DFT results

We ran r2SCAN+rVV10 on Ba2LaMnSe5 (Cmc21, #36) (for T = 300 K) and found that its lattice thermal conductivity within one 100 nm grain (a) is 1.7 W/(m K), its lattice thermal conductivity within one 100 nm grain (b) is 0.40 W/(m K) and its lattice thermal conductivity within one 100 nm grain (c) is 0.61 W/(m K).

We ran r2SCAN on PdZrF6 (R-3, #148) (for T = 300 K) and found that its lattice thermal conductivity within one 100 nm grain (a) is 2.4 W/(m K), its lattice thermal conductivity within one 100 nm grain (b) is 2.4 W/(m K) and its lattice thermal conductivity within one 100 nm grain (c) is 3.3 W/(m K).

We ran r2SCAN+U on TaVO4 (C2/m, #12) (for T = 300 K) and found that its lattice thermal conductivity within one 100 nm grain (a) is 6.1 W/(m K), its lattice thermal conductivity within one 100 nm grain (b) is 13 W/(m K) and its lattice thermal conductivity within one 100 nm grain (c) is 5.8 W/(m K).

When FeAl3 (iron trialuminide) (P42/mnm, #136) (for T = 600 K) is calculated with r2SCAN, the lattice thermal conductivity within one 100 nm grain (a) is 3.6 W/(m K), the lattice thermal conductivity within one 100 nm grain (b) is 3.6 W/(m K) and the lattice thermal conductivity within one 100 nm grain (c) is 2.9 W/(m K).

When LaGaTe2 (P21/m, #11) (for T = 300 K) is calculated with r2SCAN+rVV10, the lattice thermal conductivity within one 100 nm grain (a) is 0.77 W/(m K), the lattice thermal conductivity within one 100 nm grain (b) is 0.75 W/(m K) and the lattice thermal conductivity within one 100 nm grain (c) is 0.79 W/(m K).

We ran r2SCAN on LiRhS4 (P21/c, #14) (for T = 300 K) and found that its lattice thermal conductivity within one 100 nm grain (a) is 8.8 W/(m K), its lattice thermal conductivity within one 100 nm grain (b) is 9.0 W/(m K) and its lattice thermal conductivity within one 100 nm grain (c) is 9.3 W/(m K).

We ran r2SCAN on Hf3O3N2 (Cm) (at 300 K) and found that its lattice thermal conductivity within one 100 nm grain (a) is 4.9 W/(m K), its lattice thermal conductivity within one 100 nm grain (b) is 8.2 W/(m K) and its lattice thermal conductivity within one 100 nm grain (c) is 8.0 W/(m K).

We ran r2SCAN on HoBi2O4I (P4/mmm, #123) (for T = 600 K) and found that its lattice thermal conductivity within one 100 nm grain (a) is 3.0 W/(m K), its lattice thermal conductivity within one 100 nm grain (b) is 3.0 W/(m K) and its lattice thermal conductivity within one 100 nm grain (c) is 0.57 W/(m K).